Compound & Case & Functional & Remark & Increase in s-electron count within the atomic sphere relative to the same atom without the defect \\
\hline
a-InGaZnO4 obtained at a quenching rate of 3 K ps⁻¹ & In atom (with a share of the trapped electrons; neighbours O at 2.11, 2.12, 2.22 and 2.41 Å; nearest metal In at 2.88 Å; 4.34 Å from the defect) at interstitial H (charge -1; as a hydroxyl; nearest metals Ga at 2.5 Å, Zn at 2.5 Å, In at 2.6 Å, In at 2.6 Å and Zn at 3.3 Å) & r²SCAN & a learned potential made the glass; it may ionize in a larger cell; metals trap two of the electrons, and in HSE06 such forms are almost never as stable as charge +1 & 0.16 \\